With HSE06, we obtain for Sc at the Hf position next to a H interstitial (Sc_{Hf}–Hᵢ) in ferroelectric orthorhombic HfO₂ (energetically preferred configuration in each charge state) (remark: not checked against measurements) a formation energy change ΔE_form at the VBM for defect charge -2 and a -1.5% hydrostatic change in cell volume of 96 meV, a formation energy change ΔE_form at the VBM for defect charge -2 and a +1.5% hydrostatic change in cell volume of -90 meV, a change in defect formation energy at -2% biaxial strain in the (001) plane for charge state -2, with the Fermi level at the VBM of -26 meV, a change in defect formation energy at +2% biaxial strain in the (001) plane for charge state -2, with the Fermi level at the VBM of -74 meV, a formation energy relative to the unstrained crystal at -1% strain under [100] uniaxial stress, charge -2, Fermi energy at the valence band edge of -54 meV and a formation energy relative to the unstrained crystal at +1% strain under [100] uniaxial stress, charge -2, Fermi energy at the valence band edge of 46 meV.

Calculations on Sc at the Hf position (Sc_{Hf}) in HfO₄Zr (space group #7) (polar orthorhombic phase, Hf and Zr in alternate (001) planes, charge 0, spin 1/2, about C1 symmetry, nucleus: O with 1 Hf at 2.02 Å, 1 Zr at 2.12 Å and 1 Sc at 2.16 Å, 2.69 Å from the atom with the most spin) with r²SCAN on HSE06 geometries (remark: a lower, rearranged state exists) yield an atomic spin population (Voronoi partitioning) of 0.066 electrons.

With rev-vdW-DF2, we obtain for the step 1,3-cyclohexadiene* → cyclo[CH₂CHCHCHCHCH]* + H* on Mo(110) bearing a precoverage of 5.3 I atoms per nm² (1.12 nm² cell, chd: 1,3-cyclohexadiene) (remark: the layer rearranges into a higher form than its reference, and a lower one may exist) a transition-state C–H bond length for the bond being broken of 1.55 Å, a magnitude of the imaginary frequency at the transition state in the rigid-slab approximation of 880 1/cm, a Q_ads^TS (Bader, net) of -1.14 e and a zero-point energy contribution to the forward activation barrier of -0.14 eV.

With r²SCAN-D4//ωB97X-D3(BJ), we obtain for the gas-phase dissociative ionization e⁻ + TaCl3(NMe2) → TaCl3 + NMe2⁺ (rearranged) + 2 e⁻ (remark: not checked against measurements; a ground state's spin is unsure) a thermodynamic threshold (T = 0 K) of 9.67 eV.

Calculations on C at the Al position next to an Al vacancy defect (C_{Al}–Vac_{Al}) in corundum (Al₂O₃) (charge +3, C3 symmetry, local vibrational mode: the 2nd highest of 2, mostly of atoms other than the defect's C) with r²SCAN (remark: the ground state's spin is unsure) yield a proportion of the vibrational mode's kinetic energy carried by an O neighbour 1.29 Å away from the C of the defect (greatest share of 3 such neighbours) of 0.33, a fraction of the mode's kinetic energy on an O atom 1.29 Å from the defect's C (2nd largest fraction among 3 such atoms) of 0.33 and a fraction of the mode's kinetic energy on an O atom 1.29 Å from the defect's C (3rd largest fraction among 3 such atoms) of 0.33.

With LAK on r²SCAN geometries, we obtain for a Ga atom (bonded to 4 O; 3.92 Å from the defect) at an O vacancy holding two H (charge 0; as two H on metals; the missing O was bonded to 3 Ga; nearest metals Ga at 1.7 Å, Ga at 1.9 Å, Ga at 2.0 Å, Ga at 3.2 Å and Zn at 3.2 Å) in amorphous oxide of Ga and Zn in the atomic ratio 5:1 (remark: such values missed their lab check; a learned potential made the glass; includes a lasting rearrangement of the glass) a ⁷¹Ga quadrupole coupling C_Q (eQV_zz/h) of -7.0 MHz.

Calculations on Tc at the Ti position (Tc_{Ti}) in tetragonal O₃SrTi (charge state -1, spin S = 1, roughly C2h local symmetry) with r²SCAN on HSE06 geometries (remark: some of the distortion may be the host's own) yield a total spin population on the O atoms of 0.51 electrons, a total spin population on the Sr atoms of 0.00 electrons, a total spin population on the Tc atoms of 1.70 electrons and a total spin population on the Ti atoms of -0.20 electrons.

Calculations on interstitial H in non-crystalline In-Sn oxide of metal ratio In:Sn = 5:1 (N = 155 atoms, sample 1) with HSE06 (relaxed in HSE06) + transition-state theory with r²SCAN prefactors (remark: a learned potential made the glass; the activation energy is too high, to judge by measurements on In-Ga-Zn oxides) yield a log10 diffusion coefficient (cm²/s) of the defect with charge +1 at T = 100 °C of -19.4, a log10 diffusion coefficient (cm²/s) of the defect with charge +1 at T = 200 °C of -15.8, a log10 diffusion coefficient (cm²/s) of the defect with charge +1 at T = 300 °C of -13.4 and a log10 diffusion coefficient (cm²/s) of the defect with charge +1 at T = 400 °C of -11.7.

Calculations on F at the O position next to Sr at the La position (F_{O}–Sr_{La}) in hexagonal La₂O₃ (charge +1, spin 1/2, on the O site with 6 La at a mean 2.73 Å, about C1 symmetry, nucleus: La with 7 O at 2.31 to 2.81 Å, 2.81 Å from the atom with the most spin) with HSE06 (remark: a lower, rearranged state exists; the isotropic part lacks core polarization) yield a ¹³⁹La isotropic hyperfine coupling constant of -21.0 MHz and a ¹³⁹La dipolar hyperfine term A_dip (A∥ = A_iso + 2A_dip) of 5.46 MHz.

With r²SCAN, we obtain for Ge on Ga's site at the Ga core of the Lomer edge dislocation in GaAs (space group F-43m) (Burgers vector 1/2⟨110⟩, line along ⟨110⟩, glide plane (001), core structure: 5/7 ring, one defect per 16.0 Å of line) (remark: the crystal between the cell's cores is strongly sheared) a nearest-neighbor distance of Ge at the dislocation core, charge state +1 of 2.43 Å, a Löwdin Q(Ge), core site, charge state +1 of 0.16 e, a separation between the most favourable binding site and the centre of the dislocation core in charge state +1 of 2.1 Å and an excess Voronoi cell volume in the defect-free core at its preferred segregation site (charge state +1) of 1.9 %.

Calculations on aqueous Si–N bond breaking in Si(NH₂)(OH)₂–NHSiH₃ (model cluster for silicon nitride) by the HO₂⁻ ion without breaking its O–O bond (3 additional explicit H₂O, etchant at 1 mol L⁻¹, associative reaction path) with ωB97M-V/SMD//B3LYP-D4 (remark: this method missed its lab check; a deeper minimum may come first, from which it would be higher; ωB97M-V's Si-N barriers are far below those from measured etch rates) yield a Δ‡G at 25 °C (greatest increase from the reactants or any preceding local minimum) of 39.1 kJ/mol, a log₁₀(k_TST/s⁻¹) per bond (25 °C, [etchant] = 1 M) of 5.9 and an Eyring log(k2/M⁻¹ s⁻¹) per bond at 25 °C and infinite dilution of 5.9.

With DD-PBE0 on HSE06 geometries, we obtain for Au at a substitutional site next to a Li interstitial (Au_{Si}–Liᵢ) in Si (charge -1, spin 1/2, about C1 symmetry, nucleus: Si with 4 Si at 2.33 to 2.36 Å, 5.92 Å from the atom with the most spin) (remark: the isotropic part lacks core polarization) an isotropic hyperfine interaction with the ²⁹Si nucleus of -19.0 MHz and an anisotropic HF interaction constant b for ²⁹Si (defined by A∥ = a + 2b) of -3.46 MHz.

Calculations on an In atom (bonded to 5 O; to 4 O without the defect; 3.90 Å from the defect) at an O vacancy holding one H (charge -1; as H on metal; the missing O was bonded to 2 In and 2 Ga; nearest metals Ga at 1.8 Å, In at 2.3 Å, In at 2.6 Å, Ga at 3.4 Å and Ga at 3.5 Å) in amorphous oxide of In and Ga in the atomic ratio 3:1 with r²SCAN (remark: such values missed their lab check, which had only other elements; a learned potential made the glass; the structure isn't a minimum in HSE06; it may ionize in a larger cell; metals trap two of the electrons, and in HSE06 such forms are almost never as stable as charge +1; includes a lasting rearrangement of the glass) yield a C_Q(¹¹⁵In) of -147 MHz and an electric field gradient asymmetry parameter of 0.28.

Calculations on Ga solute in cubic NiSi₂ (space group #225) (chemical potentials bounded by the elemental phases or spontaneous vacancy formation, competing compounds not considered) with PBEsol on r²SCAN geometries (remark: not checked against measurements) yield an equilibrium Ea for interstitial diffusion from the ground-state site, Ni-rich of 5.81 eV and an equilibrium Ea for interstitial diffusion from the ground-state site, Si-rich of 5.13 eV.

With LAK on r²SCAN geometries, we obtain for a Zn atom (bonded to 4 O; 3.76 Å from the defect) at an O vacancy holding one H (charge +1; as H on metal; the missing O was bonded to 3 In; nearest metals In at 2.1 Å, In at 2.2 Å, In at 2.2 Å, In at 3.0 Å and In at 3.5 Å) in a-In–Ga–Zn–O with cation ratio In:Ga:Zn = 4:1:1 (remark: such values missed their lab check; a learned potential made the glass) a ⁶⁷Zn C_Q of 23.0 MHz.

Calculations on the reaction 6 AlH3(N(CH3)3)(g) + PtF6(g) → Pt(s) + 6 AlF(g) + 6 N(CH3)3(g) + 9 H2(g) with ωB97M(2) with measured sublimation enthalpies (remark: the same calculation in ωB97M-V missed its lab check) yield a change in enthalpy on reaction, ΔH, at 298 K of -9.63 eV.

Calculations on antisite Si on the C sublattice next to a F interstitial (Si_{C}–Fᵢ) in 4H-CSi (at the h site of C, total magnetic moment 0 μ_B for q = +1 and 1 μ_B for q = 0, metastable configuration for q = +1) with HISS + one-dimensional multiphonon theory with HSE06 coupling (remark: one charge is never the lowest (negative U); one vibration describes it poorly; such values missed their lab check badly, and real capture can be far faster) yield a direct NMP hole capture cross section, 300 K, charge state 0 of 1.4e-16 cm².

With RPBE//rev-vdW-DF2, we obtain for the reaction SiH3CH3* → CH3* + SiH3* on Ni-terminated δ-Ni2Si(100) (axes b < a < c) precovered with 13.4 Si per nm² (1.05 nm² surface supercell) (remark: the surface itself rearranges; it binds differently on the clean surface; the clean surface's value is doubtful) a ΔΔE_TS (covered − clean, each vs. gas phase) of 1.82 eV.

Calculations on (0001)-oriented wurtzite Al₀.₆₇Sc₀.₃₃N between short-circuited titanium-terminated TiN(111) electrodes (8 cation planes thick, ordered alloy with zigzag chains of the rarer cation, rock-salt TiN strained to fit the film, single domain, with Si in place of all the outermost cations at its top interface, at the bottom electrode) with PBEsol on r²SCAN+rVV10 geometries (remark: the same calculation in r2SCAN+rVV10 missed its lab check; the electrode is strained by up to 5.6%; an interface reacted; carriers spilled into the film in r2SCAN+rVV10, so barriers and fields reflect a pinned band edge, not the interface; includes any change in the interface's bonding) yield a ΔφBn on switching P from pointing toward the electrode to pointing away from it of -1.14 eV.

With r²SCAN with semicore states, we obtain for an In atom (bonded to 6 O at 2.18 to 2.36 Å) in amorphous In-Ga-Zn oxide (In:Ga:Zn = 5:1:3) (defect-free, quenched sample 6) (remark: such values missed their lab check, which had only other elements; a learned potential made the glass) a C_Q(¹¹⁵In) of -187 MHz.

Calculations on an O atom (bonded to 3 Ga; 3.19 Å from the defect) at interstitial H (charge +1; as a hydroxyl; nearest metals Ga at 2.4 Å, Ga at 2.5 Å, Ga at 2.5 Å, Ga at 2.6 Å and In at 3.2 Å) in amorphous oxide of In and Ga in the atomic ratio 1:1 with LAK on r²SCAN geometries (remark: such values missed their lab check; a learned potential made the glass) yield a ¹⁷O quadrupolar coupling constant C_Q of 4.53 MHz.

With r²SCAN+rVV10, we obtain for a Cl atom (bonded to Ir of the surface) of reacted WOCl4 (split into Cl3OW (on Ir and O) and Cl (on Ir)) on O-covered Ir(111) (0.25 ML, fcc sites, 2×2) (θ = 0.98 nm⁻²) (remark: other products may be lower) a d(Cl–Ir_surf) of 2.31 Å and a vertical offset Δz from the highest non-H atom of the pre-adsorption surface of 1.1 Å.

Calculations on the reactant complex of the gas-phase reaction HfCpCl3 + Si(OH)3(Si(OH)3) → Hf(Si(OH)3)Cl3 + Si(OH)3(cyclo[CHCHCHCHCH]) (singlet; second reactant: a molecular model of an oxygen vacancy, which is an Si-Si bond; surface modeled: silica) with PBE0-D3(BJ)//ωB97X-D3(BJ) (remark: not checked against measurements) yield a relative enthalpy ΔH at 298 K (isolated reactants taken as zero) of -94.5 kJ/mol.

With ωB97M-V//r²SCAN+rVV10, we obtain for a neutral Sb atom on N's site in GaN(0001)-2×2, N adatom structure, H-covered (surface cell area 1.05 nm²) (remark: r2SCAN+rVV10 missed its lab check; includes a rearrangement of the surface) an adatom-site segregation energy from layer 6, negative if favorable of -5.81 eV, a total-energy difference E_2nd layer − E_6th layer of -6.59 eV and a segregation energy to the 4th atomic layer from the 6th (negative = energetically favored) of -0.56 eV.